First-principles data

According to PBEsol, cobalt at the Σ13 (510)[001] symmetric tilt boundary of face-centered cubic Cu (one solute atom per 0.98 nm²) (remark: only its sign in r2SCAN was checked against measurements) has a Rice-Wang change in the work of separation per solute atom (negative if embrittling) (solute at its most stable site on either fracture surface) of -0.24 eV. According to RPBE, solute Zr at a Σ = 3 (110) twist boundary in BCC Mo (one solute atom per 0.84 nm²) (remark: only its sign in r2SCAN was checked against measurements) has a Rice-Wang change in the work of separation per solute atom (negative if embrittling) (solute at its most stable site on either fracture surface) of -0.93 eV.